AlN(0001), with NH2 on three in four of the top Al atoms and NH3 on the rest, surface N atom (bonded to 2 H and Al, and to Al of the adsorbate; accepting an H bond from N, donating 2 H bonds to N; 0.1 Å above the adsorbate-free surface's top heavy atom) beside intact adsorbed AlEt3, coverage 1.00 per nm² by r2SCAN ΔSCF on r2SCAN+rVV10 geometries (remark: its lab check passed, but had no case like this; the slab has an unscreened polarization field; the slab's own field lowers the top's lines by roughly 0.55 eV against the substrate's) => BE(N 1s) relative to E_vac of the surface prior to adsorption (single-line experimental calibration) 401.92 eV, N 1s core-level shift with respect to the substrate line 1.22 eV, N 1s XPS shift due to initial-state effects, measured from the substrate's own peak 0.63 eV
amorphous Ga-Zn-O with Ga:Zn = 5:1, Zn atom (neighbours O at 1.93, 1.93, 2.06 and 2.15 Å; nearest metal Ga at 3.09 Å; 2.27 Å from the defect) at an O vacancy (charge +2; the missing O was bonded to 3 Ga and 1 Zn; nearest metals Zn at 2.3 Å, Ga at 2.4 Å, Ga at 2.5 Å, Ga at 2.6 Å and Ga at 3.2 Å) by LAK on r2SCAN geometries (remark: such values missed their lab check; a learned potential made the glass; includes a lasting rearrangement of the glass) => ⁶⁷Zn NMR quadrupolar coupling parameter C_Q -26.6 MHz, quadrupolar asymmetry 0.46
gas-phase protolysis RhCp(CO)2 + CH3C(O)OH → Rh(CH3C(O)O)(CO)2 + CpH by ωB97X-D3(BJ) => ΔSr(T = 298 K, P = 1 bar) -10.2 J/(mol K), zero-point energy correction to the reaction enthalpy -3.2 kJ mol⁻¹
zinc-blende indium monophosphide, Na-for-In substitution (NaIn), charge -1, spin 1/2, about C3v symmetry, nucleus: P with 3 In at 2.55 to 2.56 Å and 1 Na at 2.79 Å, with the most spin by HSE06 hybrid DFT (remark: the isotropic part lacks core polarization) => isotropic ³¹P hyperfine coupling constant 118 MHz, b(³¹P) (A∥ = a + 2b) 225 MHz
diamond cubic elemental silicon in Fd-3m, no. 227, In-Ni pair (In_Si–Ni_i), charge-state-specific ground-state geometry by HSE06 hybrid DFT => P_min (q = +1, EF at VBM), lowest principal value of the elastic dipole tensor Pij (P > 0 for expansion) 0.3 eV, second-largest principal value of the elastic dipole tensor Pij at q = +1 with the Fermi level at the valence band edge (positive sign for expansion) 14.0 eV, highest principal component of the elastic dipole tensor, P_max (charge state +1, Fermi level at the valence band maximum, positive for expansion of the host) 17.5 eV
N vacancy close to the Si(111)/Si3N4 interface, 1.2 Å deep in the a-Si3N4 layer measured from interface 1, bonded to 3 Si by HISS (remark: one site in one model; one charge is only metastable; the defect moves or rebonds away from this site; the same calculation in HSE06 missed its lab check) => thermodynamic charge-state transition energy (+1/0) from the top of the silicon valence band 2.00 eV
HfAl2O5 glass, reaction Hf-O + HBr → Hf-Br + H-O of one molecule with one Hf-O bond, at one 2.11 Å bond picked for a low transition state, with the attacked Hf bonded to 7 O, and the leaving O to 3 Hf and 1 Al at angles of 93°, 105° and 150° to the bond, in the product by r2SCAN+rVV10 (remark: a learned potential made the glass; other bonds change too; the molecule falls apart with no barrier; the attacked bond doesn't fully break) => Bader charge on Hf at the site of attack 2.60 e, Bader effective charge of the departing O atom -1.34 e, partial charge (Bader) on the molecule's Br -0.61 e, QTAIM charge of the transferred H atom 0.60 e
Mo3Si in Pm-3n, N trapped at a vacancy of Mo, N next to 1 Si and 3 Mo, including the vacancy's formation, N taken from N2 gas, removed Mo referred to the pure element by PBEsol on rescaled r2SCAN geometries (remark: not checked against measurements) => E_sol (no ZPE) 2.69 eV, energy of solution corrected for zero-point vibrations using r2SCAN frequencies 2.70 eV
aqueous [Pt(C2H3N3)(OH)4(H2O)], octahedral, singlet, ligand bound by 1 ring N, protonated at ring N; ligand, in any protonation state: 1,2,4-triazole by ωB97M-V/SMD//B3LYP-D4 with no outer waters => IAO partial charge of Pt 1.71 e, intrinsic atomic orbital charge on the 1,2,4-triazole ligand 0.35 e, mean partial charge per coordinated hydroxide in the intrinsic atomic orbital basis -0.56 e, sum of IAO atomic charges over the coordinated water molecule 0.17 e, q_IAO(most positive H) 0.442 e
amorphous oxide with a metal composition of In:Ga:Zn = 2:1:2, In atom (bonded to 4 O; 3.61 Å from the defect) at an O vacancy with one H 2.1 Å away (charge -1; as H on metal; the missing O was bonded to 3 In and 1 Zn; the metals nearest to the vacant site are Zn at 1.7 Å, In at 1.7 Å, In at 2.1 Å, In at 2.6 Å and Zn at 3.6 Å) by HSE06 on r2SCAN geometries (remark: such values missed their lab check, which had only other elements; a learned potential made the glass; it may ionize in a larger cell; metals trap two of the electrons, and in HSE06 such forms are almost never as stable as charge +1) => ¹¹⁵In NMR quadrupolar coupling parameter C_Q -298 MHz
oxygen interstitial defect in amorphous In-Ga-Zn oxide of metal composition In:Ga:Zn = 2:1:1, site where the 0 charge state forms a peroxide anion, one O coordinated to three In at 2.25, 2.27 and 2.28 Å, the other to two In at 2.15 and 2.59 Å by HISS (remark: a learned potential made the glass; not checked against measurements, and a related check on crystals missed; a single hole may be bound too weakly; one site in one model; a lower form of another sort isn't counted) => effective two-electron correlation energy (U_eff) -0.07 eV
F-adsorbed Au(100) (θ = 5.9 F/nm², initially adsorbate-free surface), reaction HF(g) → F(surface) + 1/2 H2(g), surface area of 1.34 nm² per cell by r2SCAN+rVV10 (remark: this method missed its lab check) => avg. reaction energy, zero to current coverage 0.69 eV
Ga7AlAs8 in F-43m, Sr on Al's site, an ordered alloy by r2SCAN meta-GGA => unpaired-electron count n_unp at a net charge of 0 1, unpaired-electron count n_unp at a net charge of -1 0.0, μ_Sr in the PAW sphere at defect charge state q = 0 0.04 μ_B
amorphous oxide with a metal composition of In:Ga:Zn = 1:1:2, Ga atom (bonded to 4 O at 1.80 to 1.91 Å), quenched sample no. 7, free of defects by r2SCAN with semicore states (remark: such values missed their lab check; a learned potential made the glass; the sign means little, as η is near 1) => C_Q (e²qQ/h) of ⁷¹Ga -20.5 MHz
carbon-depositing step CCHCHCHCC* → CCHCHCHC* + C* on mixed aluminum/ruthenium-terminated RuAl(110) by harmonic transition-state theory on RPBE//rev-vdW-DF2 => decadic logarithm of the forward rate coefficient in s⁻¹ at 200 °C -2.6, decadic logarithm of the forward rate coefficient in s⁻¹ at 300 °C 0.0, decadic logarithm of the forward rate coefficient in s⁻¹ at 400 °C 1.8, log10 of the backward rate constant in site⁻¹ s⁻¹ at 300 °C and unit coverages -4.0
the reaction CH2NC* → CH2* + CN* on Si/Ti-terminated C54-TiSi2(131) (axes a < b < c) by optB88-vdW//rev-vdW-DF2 (remark: not checked against measurements) => ΔrE for separately adsorbed species -0.74 eV